Calculations on CaNi2In2 (C2/m) with PBEsol+DMFT yield a theoretical band gap E_g of 0.0 eV.